DFT results

## Mg2Ba2Sb2O (P6_3/mmc)
DFT (r2SCAN) results
E_form: -1.61 eV/atom

## spinel MgV2O4 (Fd-3m), +1.6% uniaxial strain along [001]
MS-B86bl results
remark: not the ground state
computed VBM–CBM gap: 0.00 eV

## Ca2AgInTe4 (I-42m)
DFT (LDA) results
lowest optical-branch frequency at the BZ center (negative for an imaginary mode): 24.27 cm⁻¹

## Au2MgGeS4 (I-4)
SG4 results
remark: doubtful: the gap is so narrow that the bands may be inverted
me*: 0.08 m_0